Computed values

compound & space group & functional & result \\
\hline
La5Zn & P4/mmm & r2SCAN & field gradient's asymmetry (Zn) 0.00 \\
W$_{5}$RuIr$_{6}$ & Immm & r2SCAN & field gradient's asymmetry (Ru) 0.33 \\
CoNiPt$_{2}$ & Pmmm & r2SCAN & field gradient's asymmetry (Co) 0.59; field gradient's asymmetry (Ni) 0.24 \\
Cs2K2Au2O & C2/m & r2SCAN & field gradient's asymmetry (O) 0.12 \\
MoIr$_{5}$ & Cmmm & r2SCAN & field gradient's asymmetry (Mo) 0.30 \\
ScVAu$_{4}$ & P4/mmm & r2SCAN & field gradient's asymmetry (V) 0.32 \\
Pt$_{2}$TiSi & Cmcm & r2SCAN & field gradient's asymmetry (Si) 0.31 \\
Ca$_{4}$AuZn$_{2}$ & I4/mmm & r2SCAN & field gradient's asymmetry (Ca) 0.10; field gradient Vzz (Au) 16.5 ×10²¹ V/m²; field gradient's asymmetry (Au) 0.00 \\
Ni$_{5}$Pd$_{2}$Pt$_{2}$ & C2/m & r2SCAN & field gradient's asymmetry (Pd) 0.65; field gradient Vzz (Pt) 0.70 ×10²¹ V/m²; field gradient's asymmetry (Pt) 0.50 \\
Ba2Au6GaGe & Immm & r2SCAN & field gradient's asymmetry (Ge) 0.34 \\
La$_{4}$Ag$_{2}$S & C2/m & r2SCAN & field gradient's asymmetry (Ag) 0.07; field gradient Vzz (S) 0.66 ×10²¹ V/m²; field gradient's asymmetry (S) 0.40; quadrupole coupling size (S) 1.10 MHz; highest NQR line (S) 0.566 MHz \\
Sc4Co3Au & P4/mmm & r2SCAN & field gradient's asymmetry (Sc) 0.45; field gradient Vzz (Au) 1.04 ×10²¹ V/m²; field gradient's asymmetry (Au) 0.00 \\